Computed values

compound; symmetry; theory; remark; result
Cr2 Ni9 Ti1; P4/mmm, tetragonal; r2SCAN meta-GGA; -; "d ln μ/d ln V of the magnetic moment μ 1.91; inverse volume compressibility 199 GPa"
Fe3 Ni2 O24 P6 Sb1; R3, rhombohedral; r²SCAN+U shifted to the HSE06 gap; -; "n∞ 1.75; electronic part of the relative permittivity (εel) 3.06; 589 nm refractive index 1.79; Δn (long-wavelength limit) 0.014; birefringence at a wavelength of 589 nm 0.011; νd 28"
Co1 Ru1 V6; Pm-3, cubic; r2SCAN meta-GGA; metallic, and in good metals electrons carry most of the heat; "κe (Wiedemann–Franz, 300 K) 25 W/m-K; B/G ratio 2.19; longitudinal wave velocity 7.06 km s⁻¹; transverse speed of sound 3.76 km s⁻¹; average elastic wave velocity vm 4.20 km s⁻¹; T_Debye 534 K; κph,min 1.5 W/m-K"
Ti5MoAl2; I4/mmm; r2SCAN meta-GGA; -; average volume per atom 16.4 A^3/atom